Simulation summary

HfZrB4 in P6/mmm, 1 + 1 superlattice / HSE06 / single-crystal elastic constant C33: 475.4 GPa / single-crystal elastic constant C44: 276.0 GPa / Poisson's ratio from the Hill-averaged bulk and shear moduli: 0.124 / longitudinal wave velocity of the polycrystalline aggregate: 8.333 km/s / polycrystalline shear wave velocity: 5.461 km/s / Debye temperature Θ_D from the average sound velocity: 826.5 K
Ni2Sn3 in P-3m1 / PBEsol / single-crystal elastic constant C33: 96.95 GPa / single-crystal elastic constant C44: 19.79 GPa / frequency of the highest optical mode at Γ in the computed cell: 176.6 cm^-1 / Poisson's ratio from the Hill-averaged bulk and shear moduli: 0.391 / longitudinal wave velocity of the polycrystalline aggregate: 3.840 km/s / polycrystalline shear wave velocity: 1.625 km/s
LaFeGe in P4/nmm, #129 / PBEsol / single-crystal elastic constant C33: 84.38 GPa / single-crystal elastic constant C44: 18.81 GPa / frequency of the highest optical mode at Γ in the computed cell: 281.2 cm^-1 / Poisson's ratio from the Hill-averaged bulk and shear moduli: 0.286 / longitudinal wave velocity of the polycrystalline aggregate: 4.041 km/s / polycrystalline shear wave velocity: 2.213 km/s
Pt2AuZn in P4/mmm, #123 / HSE06 / single-crystal elastic constant C33: 240.3 GPa / single-crystal elastic constant C44: 77.11 GPa / frequency of the highest optical mode at Γ in the computed cell: 179.5 cm^-1 / Poisson's ratio from the Hill-averaged bulk and shear moduli: 0.366 / longitudinal wave velocity of the polycrystalline aggregate: 3.910 km/s / polycrystalline shear wave velocity: 1.795 km/s